{"compound": "hexagonal C2HfSi", "space_group": "P63mc, no. 186", "system": "-0.8% (0001) biaxial strain", "method": "PBEsol", "theoretical direct gap Eg,dir [eV]": 0.991}